H₂O* → OH* + H* on Ru(0001) already carrying 7.9 × 10¹⁴ O adatoms/cm², lateral cell area: 1.02 nm²
functional: r2SCAN+rVV10//rev-vdW-DF2
remark: the same calculation in rev-vdW-DF2 missed its lab check on clean surfaces' barriers
activation barrier relative to the adsorbed reactant: 1.25 eV
reverse Ea relative to isolated adsorbed products: 0.74 eV
saddle-point energy with respect to the gaseous reactant: 0.30 eV
transition-state destabilisation relative to the clean surface, both energies referenced to the gas (positive = less stable): 0.18 eV

the reaction CH3CCHCC* → CH3CCH* + C2* on Mo(321)
functional: optB88-vdW//rev-vdW-DF2
remark: the same calculation in rev-vdW-DF2 missed its lab check; the barrier may be far too high, as the path may not begin at the reactant's lowest pose
activation barrier relative to the adsorbed reactant: 0.84 eV